Calculated properties

crystal & symmetry & system & theory & Ru site moment, m(Ru) [μ_B] \\
\hline
cubic metallic silver (Ag) & Fm$\bar{3}$m & ruthenium at a substitutional site (RuAg) & PBEsol on r2SCAN geometries & 0 \\